First-principles data

Task: estimate the rVV10 result for As$_4$OS$_3$ (#1) (-3% biaxial strain in the (001) plane) (remark: without LO-TO splitting).
Answer: ω$_{max}$(Γ) 496 cm^-1

Task: estimate the PBEsol result for γ-CuTi (+1.5% shear strain between [100] and [001]) (remark: without LO-TO splitting).
Answer: ω$_{max}$(Γ) 311 cm^-1